{"formula": "AgCd2GaSe4", "sg": "I-42m", "xc": "DFT-PBEsol", "elastic constant C13 [GPa]": 48.83, "elastic constant C33 [GPa]": 67.01, "elastic constant C44 [GPa]": 23.41, "Poisson's ratio (Hill average)": 0.362, "longitudinal speed of sound in a polycrystal [km/s]": 3.709, "transverse speed of sound in a polycrystal [km/s]": 1.725}
{"formula": "BaMg2Ge2", "sg": "I4/mmm", "xc": "DFT-HSE06", "theoretical band gap [eV]": 0.0}
{"formula": "NiTaTi2", "sg": "P4/mmm", "case": "in the Ti2MoNi lattice", "xc": "PET-OMat-S (machine-learned potential)", "lowest optical phonon at the zone centre (negative if imaginary) [cm⁻¹]": 136.6}
{"formula": "ordered Ba2Mg0.5Zn0.5", "sg": "P4/mmm", "xc": "SevenNet-0 (machine-learned potential)", "bulk modulus [GPa]": 13}
{"formula": "Cu2Mg2Sr", "sg": "Fmmm", "xc": "DFT-HSE06", "volume [Å³/atom]": 23}
{"formula": "PbSn3Hg4S4", "sg": "P3m1", "xc": "rev-vdW-DF2", "remark": "doubtful: the cell and its end members may not have kept one structure", "energy of mixing from HgSnS and HgPbS in the P3m1 structure [meV/atom]": -2.624}
{"formula": "Zn5MgTe6", "sg": "P3m1", "xc": "AM05", "hole mass (harmonic mean over directions) [m_e]": 0.249}
{"formula": "Rb2H2Te", "sg": "C2/c", "case": "(100) biaxial strain, ε = +1.6%", "xc": "PET-OMat-S (machine-learned potential)", "volume [Å³/atom]": 33}